gaseous RhCl2⁻ (triplet, anion of: rhodium dichloride) was studied in B2GP-PLYP-D3(BJ)//ωB97X-D3(BJ) (remark: the singlet is spin-contaminated, so the true gap is probably about twice this), where its E$_{el}$(S = 0) − E$_{el}$(S = 1) equals 0.48 eV.